First-principles data

With PBEsol, we obtain for Ag8Au2CaK in Pmmm a ΔHf of -0.1 eV/atom.
Calculations on NNa2 in P4/nmm with rev-vdW-DF2 yield a ΔHf of -0.1 eV/atom.
Calculations on Y2PtTe2 in R-3m with r2SCAN yield a ΔHf of -1.2 eV/atom.
Calculations on BiMgBeO2(AsO4) in P21/c with HSE06 yield a ΔHf of -1.9 eV/atom.
Calculations on AsCuK2S4 in Fddd with r2SCAN yield a ΔHf of -0.7 eV/atom.
With r2SCAN, we obtain for Ti2Ge2N5 in P-3m1 a ΔHf of -0.9 eV/atom.
With r2SCAN, we obtain for Al3B5 in R-3m a ΔHf of 0.0 eV/atom.
With r2SCAN+U, we obtain for TiNbO2 in R-3m a ΔHf of -2.4 eV/atom.
With r2SCAN, we obtain for GaLu2O6Sc in P2_1/c a ΔHf of -3.4 eV/atom.
With r2SCAN, we obtain for B5BeHf3 in P-62m a ΔHf of -1.0 eV/atom.
Calculations on zinc titanium nitride in I-42d with HSE06 yield a ΔHf of -1.0 eV/atom.
Calculations on CsO2Y in P6_3/mmc with r2SCAN+rVV10 yield a ΔHf of -3.0 eV/atom.
With HSE06, we obtain for ordered Ba0.5Sr0.5ZrSe0.5S2.5 in Pmc2_1 a ΔHf of -2.0 eV/atom.
With r2SCAN+rVV10, we obtain for NF3·HF in Cm (no spin) a ΔHf of -0.9 eV/atom.
Calculations on HLiPt in P-6m2 with r2SCAN+rVV10 yield a ΔHf of -0.3 eV/atom.
Calculations on InMoS3 in P312 with rev-vdW-DF2 yield a ΔHf of -0.8 eV/atom.
With r2SCAN, we obtain for LiPb2 in P-3m1 a ΔHf of -0.2 eV/atom.
Calculations on AsMgPd in F-43m with LDA yield a ΔHf of -0.6 eV/atom.
Calculations on Mn4O8Rb in P2/m with r2SCAN yield a ΔHf of -2.1 eV/atom.
Calculations on Ta7Re4B4 in Immm with r2SCAN yield a ΔHf of -0.7 eV/atom.
With r2SCAN, we obtain for beta-niobium(V) oxynitride a ΔHf of -2.0 eV/atom.
Calculations on C5MoNbTi3 in R3m with r2SCAN yield a ΔHf of -0.7 eV/atom.
With r2SCAN, we obtain for F4Mg15NO14Ti2 in P2/m a ΔHf of -3.0 eV/atom.
With r2SCAN, we obtain for HfZrRu2 in Fm-3m a ΔHf of -0.8 eV/atom.
With r2SCAN, we obtain for lanthanum orthoniobate in C2/c a ΔHf of -3.4 eV/atom.
Calculations on O6Sn2Zr in Cmmm with PBEsol yield a ΔHf of -2.3 eV/atom.
Calculations on Fe3Te in P4/nmm with PBEsol yield a ΔHf of 0.0 eV/atom.
With r2SCAN+rVV10, we obtain for LaSi16Sr7 in Cmmm a ΔHf of -0.4 eV/atom.
With r2SCAN+rVV10, we obtain for Sc2SnSe4 in Pnma a ΔHf of -1.5 eV/atom.
With r2SCAN+rVV10, we obtain for ordered LiIn1.75Al0.25GeSb in P3m1 a ΔHf of -0.2 eV/atom.
With r2SCAN, we obtain for ordered K0.125Na0.375Li0.5O in P-3m1 a ΔHf of -1.4 eV/atom.
Calculations on BaCdTe2 in P21/c with HSE06 yield a ΔHf of -1.3 eV/atom.